* LiCo₂O₄ (space group P2/m), at 300 K: r²SCAN+U median phonon group velocity (heat-carrying modes, κ_max direction) 4.2 km s⁻¹, median lifetime of heat-carrying phonons along the direction of highest thermal conductivity 3.7 ps